Calculated properties

Ti(PO4)F (space group C2/c)
functional: HSE06
calculated band gap: 4.30 eV

Ca2Ge(PO4)2·2H2O (space group P-1)
functional: HSE06
calculated band gap: 5.19 eV

ZnBeS2 (space group Pna21)
functional: GW (G₀W₀@r2SCAN)
calculated band gap: 5.25 eV

V4O7F5 (space group P1)
functional: HSE06
calculated band gap: 2.51 eV